Computed values

At the r2SCAN+rVV10 + harmonic transition-state theory on rescaled rev-vdW-DF2 geometries and vibrations level, outdiffusion of atomic nitrogen at the aluminum/iridium-terminated IrAl(110) surface (adsorbed nitrogen at 5.9 atoms per nm² (3 per cell), only the most loosely bound atom below the surface, moving from its most favorable site between 2.15 and 4.3 Å deep to the most favorable one at most 2.15 Å deep) (remark: not checked against measurements; the layer reconstructs the surface, and other reconstructions may be lower; a whole plane shifted sideways, so it may depend on the slab's size) shows a decadic logarithm of the 200 °C rate coefficient in s⁻¹ of 1.4, a decadic logarithm of the 300 °C rate coefficient in s⁻¹ of 3.4 and a decadic logarithm of the 400 °C rate coefficient in s⁻¹ of 4.8. At the rev-vdW-DF2 + harmonic transition-state theory level, outward C diffusion at the C49-TiSi2(021) surface with Si termination (axes a < c < b, 1.2 C atoms/nm², from its most stable site up to 2.37 Å deep to that on the surface) (remark: not checked against measurements; the real surface would probably be partly covered by its own adatoms) shows a decadic logarithm of the 200 °C rate coefficient in s⁻¹ of 6.2, a decadic logarithm of the 300 °C rate coefficient in s⁻¹ of 7.4 and a decadic logarithm of the 400 °C rate coefficient in s⁻¹ of 8.3.